{"compound": "Fe₄Ga₃Zn", "space_group": "R3̄m, #166", "method": "r2SCAN", "remark": "doubtful", "average volume per atom [Å³ per atom]": 13.0}
{"compound": "BaCu₂EuF₂Se₂", "space_group": "P4mm, #99", "system": "under biaxial strain of +2% in the (001) plane", "method": "PET-OMat-S (machine-learned potential)", "average volume per atom [Å³ per atom]": 19.8}
{"compound": "marcasite-type rhodium pernitride", "system": "uniaxial strain ε = +1.6% along [010]", "method": "PBEsol", "average volume per atom [Å³ per atom]": 9.2}
{"compound": "Fe3Pt12Cu", "space_group": "P4/mmm", "method": "r2SCAN+rVV10", "remark": "not the ground state", "average volume per atom [Å³ per atom]": 14.4}